With RPBE//rev-vdW-DF2, we obtain for the reaction CH3C(N)NCH2O* → CH3C(N)NCH2* + O* on Cu(111) a reaction barrier measured from the adsorbed reactant of 0.72 eV.
Calculations on Cl in an interstitial position (Cl<sub>i</sub>) in V<sub>2</sub>AlC (space group P6<sub>3</sub>/mmc) (energetically preferred site, Cl with 3 Al and 2 V neighbors) with DFT-r2SCAN (remark: rough, from a coarse k-mesh) yield a relaxation volume of 15.6 Å³.